{"formula": "Sc2Zr3N4", "sg": "P-3m1", "xc": "MACE-MPA-0 (machine-learned potential)", "frequency of the lowest Γ-point optical mode (negative values denote imaginary frequencies) [cm^-1]": 67.59}
{"formula": "Ta2CN", "sg": "P-6m2, No. 187", "case": "(11-20) surface plane, d_slab = 8.9 Å", "xc": "r2SCAN+rVV10", "density of electronic states g(E) within roughly 0.2 eV on either side of the Fermi level [states/eV per atom]": 0.455}
{"formula": "ordered CdS0.6Te0.4", "sg": "Cm, No. 8", "case": "neutral Cd-on-Te antisite (site 1 of 2), 30-atom cell, chemical potentials of the pure elements", "xc": "vdW-DF3-opt2", "remark": "doubtful: it includes the strain energy of another functional's geometry", "formation energy E_f [eV]": 2.43}
{"formula": "Nb2Co3Cu", "sg": "R-3m, No. 166", "case": "neutral Cu-on-Nb antisite, 24-atom cell, chemical potentials of the pure elements", "xc": "PET-OMat-S (machine-learned potential)", "formation energy E_f [eV]": 0.53}
{"formula": "Mn2Co3Si", "sg": "Cmmm", "xc": "PBEsol", "magnetic moment [μB per atom]": 1.50}
{"formula": "RbLiPbCl6", "sg": "P312", "case": "neutral Cl interstitial, 27-atom cell", "xc": "DD-RSH-CAM", "computed widest gap in the density of states around EF [eV]": 2.796, "computed highest occupied to lowest unoccupied eigenvalue gap [eV]": 2.408, "total spin moment per cell [Bohr magnetons]": 1, "maximum local spin moment [Bohr magnetons]": 0.264}
{"formula": "ordered Sn0.2Ge0.8", "sg": "Imma, No. 74", "case": "Sb replacing Sn, 1 out of 6", "xc": "r2SCAN+SOC", "density of electronic states g(E) within roughly 0.4 eV on either side of the Fermi level [states/eV per atom]": 0.195}
{"formula": "ordered BiSbS0.5Te2.5", "sg": "P2/m, No. 10", "xc": "HSE06+D3", "a [angstrom]": 7.358, "lattice constant b [angstrom]": 4.253, "unit cell dimension c [angstrom]": 10.47, "mass per unit volume [g/cc]": 6.940, "average nearest-neighbor distance ⟨dNN⟩ [angstrom]": 2.996, "β (conventional cell) [°]": 103.6}